Simulation summary

r²SCAN+D3(BJ) run on Ga2SeS (P3m1) finished: lowest optical-branch frequency at the BZ center (negative for an imaginary mode) = 20.19 cm-1
PET-OMAD-S (machine-learned potential) run on K2 O1 (P4₂/mnm) finished: lowest optical-branch frequency at the BZ center (negative for an imaginary mode) = 62.82 cm-1
DFT (PBEsol) run on La1 O6 Ra2 Sb1 (R3̄), uniaxial [112̄0] strain of +0.75% finished: lowest optical-branch frequency at the BZ center (negative for an imaginary mode) = 21.53 cm-1, average ε_∞ = 4.476, static refractive index n(0) averaged over directions = 2.116
N12 run on As1 Bi2 In4 P1 (I4̄) finished: lowest optical-branch frequency at the BZ center (negative for an imaginary mode) = 34.64 cm-1